Calculated properties

Compound, Space group, Case, Theory, Result
AlPdZr2, -, "film, in (110) orientation,, about 11 Å thick", HSE06 hybrid DFT, calculated band gap 0.0 eV
B20 NiSi, P213, "Sn substituting for Si, 1 in 16", PET-OMat-S (machine-learned potential), substitution energy 1.5 eV
(100) RbFr4Br5 surface, "Immm, No. 71", 7.7 Å film, r2SCAN meta-GGA, electron affinity 1.4 eV
AuCaBa2, "P4/mmm, No. 123", -, r²SCAN+SOC, density of states within about 0.4 eV of the Fermi level 0.972 states/eV per atom